When Hf3Pt4Zn2 (C2/m) is calculated with r²SCAN, the ε2 at 3 eV excluding the intraband (Drude) term is 11 and the ε2 at 5 eV excluding the intraband (Drude) term is 13.
We ran r²SCAN on NdMg5Ni (Cmcm) and found that its ε2 at 0.5 eV excluding the intraband (Drude) term is 96, its ε2 at 0.75 eV excluding the intraband (Drude) term is 74, its ε2 at 1 eV excluding the intraband (Drude) term is 50, its ε2 at 1.25 eV excluding the intraband (Drude) term is 42, its ε2 at 1.5 eV excluding the intraband (Drude) term is 32 and its ε2 at 2 eV excluding the intraband (Drude) term is 21.
We ran r²SCAN on Ca3Pd2Ga3Ge (P-62m) and found that its ε2 at 3 eV excluding the intraband (Drude) term is 12 and its ε2 at 5 eV excluding the intraband (Drude) term is 5.8.
When Pr2Pd2Cd (P4/mbm) is calculated with r²SCAN, the ε2 at 0.5 eV excluding the intraband (Drude) term is 67, the ε2 at 0.75 eV excluding the intraband (Drude) term is 53, the ε2 at 1 eV excluding the intraband (Drude) term is 44, the ε2 at 1.25 eV excluding the intraband (Drude) term is 27, the ε2 at 1.5 eV excluding the intraband (Drude) term is 18 and the ε2 at 2 eV excluding the intraband (Drude) term is 13.
When Ba2Bi4Sb (I4/mmm) is calculated with r2SCAN+rVV10, the ε2 at 0.5 eV excluding the intraband (Drude) term is 107, the ε2 at 0.75 eV excluding the intraband (Drude) term is 50, the ε2 at 1 eV excluding the intraband (Drude) term is 29, the ε2 at 1.25 eV excluding the intraband (Drude) term is 22, the ε2 at 1.5 eV excluding the intraband (Drude) term is 15 and the ε2 at 2 eV excluding the intraband (Drude) term is 6.4.
When Mg3Ni2Sn3 (Cmcm) is calculated with r²SCAN, the ε2 at 0.5 eV excluding the intraband (Drude) term is 62, the ε2 at 0.75 eV excluding the intraband (Drude) term is 33, the ε2 at 1 eV excluding the intraband (Drude) term is 29, the ε2 at 1.25 eV excluding the intraband (Drude) term is 26, the ε2 at 1.5 eV excluding the intraband (Drude) term is 20 and the ε2 at 2 eV excluding the intraband (Drude) term is 19.
When ZrAl3-type MgPd3 is calculated with r²SCAN, the ε2 at 0.5 eV excluding the intraband (Drude) term is 62, the ε2 at 0.75 eV excluding the intraband (Drude) term is 56, the ε2 at 1 eV excluding the intraband (Drude) term is 38, the ε2 at 1.25 eV excluding the intraband (Drude) term is 34, the ε2 at 1.5 eV excluding the intraband (Drude) term is 27 and the ε2 at 2 eV excluding the intraband (Drude) term is 19.
When BaCuS2 (P4/nmm) is calculated with r²SCAN, the ε2 at 0.5 eV excluding the intraband (Drude) term is 3.4, the ε2 at 0.75 eV excluding the intraband (Drude) term is 2.9, the ε2 at 1 eV excluding the intraband (Drude) term is 2.7, the ε2 at 1.25 eV excluding the intraband (Drude) term is 2.0, the ε2 at 1.5 eV excluding the intraband (Drude) term is 2.5 and the ε2 at 2 eV excluding the intraband (Drude) term is 1.4.
We ran r²SCAN on Ti2MnGa2 (P4/mbm) and found that its ε2 at 3 eV excluding the intraband (Drude) term is 13 and its ε2 at 5 eV excluding the intraband (Drude) term is 7.4.
When TlPdTeO6 (P-31c) is calculated with r²SCAN, the ε2 at 0.5 eV excluding the intraband (Drude) term is 5.7, the ε2 at 0.75 eV excluding the intraband (Drude) term is 11, the ε2 at 1 eV excluding the intraband (Drude) term is 8.1, the ε2 at 1.25 eV excluding the intraband (Drude) term is 7.6, the ε2 at 1.5 eV excluding the intraband (Drude) term is 2.4 and the ε2 at 2 eV excluding the intraband (Drude) term is 2.9.
When Hf2Co2PdAl5 (P4/mbm) is calculated with r²SCAN, the ε2 at 3 eV excluding the intraband (Drude) term is 13 and the ε2 at 5 eV excluding the intraband (Drude) term is 9.1.
When Ho5In3 (P63/mcm) is calculated with r²SCAN, the ε2 at 0.5 eV excluding the intraband (Drude) term is 51, the ε2 at 0.75 eV excluding the intraband (Drude) term is 33, the ε2 at 1 eV excluding the intraband (Drude) term is 29, the ε2 at 1.25 eV excluding the intraband (Drude) term is 22, the ε2 at 1.5 eV excluding the intraband (Drude) term is 21 and the ε2 at 2 eV excluding the intraband (Drude) term is 19.